Calculated properties

formula & space group & case & method & remark & result & measured \\
\hline
InAlNSb & P3m1 & - & RPBE & - & density of states within about 0.2 eV of the Fermi level 0.209 states/eV per atom & - \\
TiOsP & P-62m & -2% (10-10) biaxial strain & vdW-DF2 & doubtful: the average over energy may be far from the value at the Fermi level itself, and can even change the other way & density of states within about 0.2 eV of the Fermi level 0.772 states/eV per atom & - \\
Pb₄C₃Ge & P3m1 & - & rev-vdW-DF2 & - & density of states within about 0.2 eV of the Fermi level 0.317 states/eV per atom & - \\
HfZr2Nb2N5 & Immm & +3% biaxial strain in the (001) plane & GGA-PBEsol & - & density of states within about 0.2 eV of the Fermi level 0.416 states/eV per atom; energy relative to the unstrained cell 29.16 meV/atom; mean in-plane stress, positive in tension 13.84 GPa & - \\
Ge3C & C2/m & +2% biaxial strain in the (010) plane & GGA-PBEsol & - & density of states within about 0.2 eV of the Fermi level 0.072 states/eV per atom & - \\
GeGa₂Te₄ & R-3m & - & DFT-LDA & - & density of states within about 0.2 eV of the Fermi level 0.367 states/eV per atom & - \\
ordered Si₀.₅Sn₀.₅ & R3m & - & GGA-PBE & - & density of states within about 0.2 eV of the Fermi level 0.111 states/eV per atom & - \\
ordered Ta₀.₅Nb₀.₅ & P4/nmm & (001) in-plane biaxial strain of -3%, no out-of-plane cell relaxation & GGA-PBE & - & density of states within about 0.2 eV of the Fermi level 1.365 states/eV per atom; energy relative to the unstrained cell 44.78 meV/atom; mean in-plane stress, positive in tension -13.68 GPa & - \\
BaTiNi₂Sb₂ & R3m & - & PBEsol+SOC & - & density of states within about 0.2 eV of the Fermi level 0.429 states/eV per atom & - \\
Pt₂Ni₂GeSi₃ & Pm & (100) in-plane biaxial strain of +1.6%, no out-of-plane cell relaxation & GGA-PBEsol & - & density of states within about 0.2 eV of the Fermi level 0.358 states/eV per atom; mean in-plane stress, positive in tension 5.580 GPa & - \\
ordered Ta₀.₂₅Nb₀.₇₅C & C2/m & pressure: 1.5 GPa & revTPSS & - & density of states within about 0.2 eV of the Fermi level 0.357 states/eV per atom & - \\
Na & I4/mmm & - & GGA-PBEsol & - & density of states within about 0.2 eV of the Fermi level 0.457 states/eV per atom; mean Fermi velocity 10.71 10⁵ m/s; shear modulus (Hill average) 2.80 GPa; Young's modulus (Hill average) 7.50 GPa; elastic constant C11 8.73 GPa; elastic constant C12 7.56 GPa & Na (bcc, Im-3m): shear modulus 2.52 GPa, Young's modulus 6.8 GPa (298 K) \\
AlCu & R-3m & - & r²SCAN & - & density of states within about 0.2 eV of the Fermi level 0.291 states/eV per atom; mean Fermi velocity 9.700 10⁵ m/s; energy relative to the P-1 structure 115.3 meV/atom & - \\
SbBN₂ & Cmm2 & - & DFT-LDA & - & density of states within about 0.2 eV of the Fermi level 0.374 states/eV per atom; mean Fermi velocity 4.442 10⁵ m/s & - \\
FeB-type TiSi & Pnma & +1.6% biaxial strain in the (010) plane, other dimensions held & GGA-PBEsol & - & density of states within about 0.2 eV of the Fermi level 0.331 states/eV per atom; energy relative to the unstrained cell 7.679 meV/atom; mean in-plane stress, positive in tension 5.345 GPa & - \\
ordered Zr₀.₅Ti₀.₅Si₂ & F222 & -1.6% (010) biaxial strain & r²SCAN & - & density of states within about 0.2 eV of the Fermi level 0.326 states/eV per atom; energy relative to the unstrained cell 10.76 meV/atom; mean in-plane stress, positive in tension -7.137 GPa & - \\